Computed values

| crystal | symmetry | functional | remark | result |
|---|---|---|---|---|
| O$_3$SrTe | #5 | r²SCAN | - | calculated least direct gap 3.87 eV; calculated band gap with spin-orbit coupling 3.86 eV |
| Br$_6$CdInPu | #163 | HSE | - | calculated least direct gap 2.67 eV |
| As$_2$Mn$_2$Ra | #139 | HSE | - | calculated least direct gap 1.37 eV; calculated band gap with spin-orbit coupling 1.06 eV |
| AgO$_{13}$Sb$_5$ | #63 | r²SCAN | - | calculated least direct gap 0.99 eV; calculated band gap with spin-orbit coupling 0.87 eV |
| C$_{22}$H$_{26}$N$_4$O$_4$ | #2 | HSE | - | calculated least direct gap 5.30 eV; calculated band gap with spin-orbit coupling 5.22 eV |
| HgRbTe$_3$Tm | #63 | HSE | 4f levels left out | calculated least direct gap 1.62 eV; calculated band gap with spin-orbit coupling 1.40 eV; calculated least direct gap with spin-orbit coupling 1.40 eV |
| K2Cu5(OH)4Cl8·2H2O | Pc | r2SCAN+U | - | calculated least direct gap 1.70 eV |
| Ba$_9$N$_{12}$Ta$_2$ | #2 | r²SCAN | - | calculated least direct gap 1.54 eV; calculated band gap with spin-orbit coupling 1.52 eV |
| PbN2S2 | P212121 | HSE | - | calculated least direct gap 1.83 eV; calculated band gap with spin-orbit coupling 1.70 eV; calculated least direct gap with spin-orbit coupling 1.79 eV |
| Ba4BiAsCl2 | P2/m | r2SCAN+rVV10 | - | calculated least direct gap 0.85 eV; calculated band gap with spin-orbit coupling 0.57 eV |
| I$_4$O$_{12}$Pu | #86 | HSE | - | calculated least direct gap 3.30 eV |
| LuCuO3 | Pnma | HSE | - | calculated least direct gap 1.76 eV; calculated band gap with spin-orbit coupling 1.70 eV; calculated least direct gap with spin-orbit coupling 1.76 eV |
| Fe3B7O13I | F-43c | HSE | - | calculated least direct gap 3.93 eV; calculated band gap with spin-orbit coupling 3.91 eV |
| C$_{12}$H$_{14}$Cl$_4$N$_4$O$_2$Pt | #2 | HSE | - | calculated least direct gap 2.79 eV; calculated band gap with spin-orbit coupling 2.47 eV; calculated least direct gap with spin-orbit coupling 2.48 eV |
| Na$_3$Pa$_2$Te$_6$Tl | #12 | HSE | - | calculated least direct gap 1.44 eV |
| Lu$_2$PbSe$_4$ | #62 | r2SCAN+rVV10 | - | calculated least direct gap 2.18 eV; calculated band gap with spin-orbit coupling 1.62 eV |